1. GeO2 with a SnO2 content of 45% and aluminum doping of 10^16 cm⁻³, for a growth temperature of 1300 °C and an anion share of 1: VASP (PBEsol with hybrid band edges) acceptor level 0.632 eV